First-principles data

Q: What does B3PW91 give for BaCoS2O8 [C2/m]?
A: The net magnetization is 0.25 Bohr magnetons per atom.

Q: What does HSE06 hybrid DFT give for Ni2SrF6 [No. 12]?
A: The net magnetization is 0.44 Bohr magnetons per atom.

Task: estimate the DFT-LDA result for the VNbTa2N4 (11-20) surface [No. 187] (7.2 Å film).
Answer: net magnetization 0.10 Bohr magnetons per atom

Q: What does HSE06 hybrid DFT give for the IrFeRuSi (110) surface [No. 216] (8.3 Å film)?
A: The net magnetization is 1.17 Bohr magnetons per atom.

Q: What does HSE12s give for MnTlCl3 [No. 62]?
A: The net magnetization is 1.00 Bohr magnetons per atom.

Q: What does DFT (PBEsol) give for the Al2FeLiO6 (010) surface [No. 12] (8.4 Å film) (remark: not the ground state)?
A: The net magnetization is 0.30 Bohr magnetons per atom.

Q: What does DFT (PBEsol) give for Fe2Ba2OSe2F2 [No. 139]?
A: The net magnetization is 0.88 Bohr magnetons per atom.

Task: estimate the r2SCAN meta-GGA result for Rb3CrF6 [Fm-3m].
Answer: net magnetization 0.30 Bohr magnetons per atom

Q: What does PBEsol+SOC give for the (010) surface of Cr2O3 [Immm] (5.8 Å film) (remark: not the ground state)?
A: The net magnetization is 1.20 Bohr magnetons per atom.

Task: estimate the r2SCAN meta-GGA result for the B1 PuSb (110) surface (10.9 Å film) (remark: doubtful: the cell isn't fully relaxed).
Answer: net magnetization 2.53 Bohr magnetons per atom

Task: estimate the HSE06 hybrid DFT result for Ti2Cs2Te3Se [No. 1].
Answer: net magnetization 0.25 Bohr magnetons per atom

Q: What does DFT (PBEsol) give for the (10-10) surface of BaCrS3 [P63/mmc] (22.8 Å film)?
A: The net magnetization is 0.36 Bohr magnetons per atom.

Task: estimate the DFT (PBEsol) result for the Ga3Co4Ge (110) surface [No. 123] (8.0 Å film).
Answer: net magnetization 0.04 Bohr magnetons per atom

Q: What does DFT (PBEsol) give for NiVZr6O2 [No. 38]?
A: The net magnetization is 0.05 Bohr magnetons per atom.

Task: estimate the mBEEF result for the VGeO4 (110) surface [No. 109] (8.9 Å film).
Answer: net magnetization 0.17 Bohr magnetons per atom

Task: estimate the r2SCAN meta-GGA result for Hg5Mn2 [No. 127].
Answer: net magnetization 1.19 Bohr magnetons per atom